DFT results

α-cristobalite SiO2(101) with 4.9 single silanols per nm², reaction O-AlMe2* + AcOH → O-AlMe(OAc)* + CH4 (co-reactant's ligand exchange; following O-H* + AlMe3 → O-AlMe2* + CH4; the grafted Al is bonded to one O and one OH of the surface), 1.63 nm² cell by rev-vdW-DF2//r2SCAN+rVV10 (remark: not checked against measurements; includes a rearrangement of the surface) -> E(pre-reaction complex) − E(surface) − E(gas-phase reactant) -0.92 eV
Ge(111), with one F on each top Ge atom, etch step (*Ge)GeF3 + Br2(g) → *GeBr + GeBrF3(g) (Br2 breaking the last Ge-Ge back bond; once the site has reacted with 2 F2), 1.25 nm² cell by ωB97M-V//r2SCAN+rVV10 (remark: not checked against measurements; an adsorbed atom starts beneath the surface) -> E_ads of the reactant prior to reaction (more negative = stronger binding) -0.35 eV, ΔEr from isolated reactants to desorbed products -1.69 eV
adsorbate-free Si(100)-p(2×2), buckled dimers, etch step COF2(g) → COF (on 2 Si) + F (on 1 Si) (COF2 breaking its C-F bond), 1.18 nm² cell by r2SCAN+rVV10 (remark: not checked against measurements; the adsorbed state is a chemically bound adduct; the path starts from an adduct) -> E_ads of the reactant prior to reaction (more negative = stronger binding) -1.61 eV